Calculated properties

| crystal | space group | system | functional | remark | ⁷Li principal hyperfine coupling constant of smallest magnitude [MHz] | A(⁷Li) principal value (middle in magnitude) [MHz] | largest-magnitude principal value of the ⁷Li hyperfine tensor [MHz] |
|---|---|---|---|---|---|---|---|
| β-Ga$_{2}$O$_{3}$ | C2/m | Li$_{i}$–Li$_{Ga}$ center, charge 0, spin 1/2, on the Ga site with 4 O at a mean 1.84 Å, about C1 symmetry, nucleus: Li with 3 O at 1.79 to 1.95 Å, 1 Li at 2.24 Å and 1 Ga at 2.49 Å, part of the defect, 3.14 Å from the atom with the most spin | HSE | a lower, rearranged state exists | -0.72 | -0.90 | 1.49 |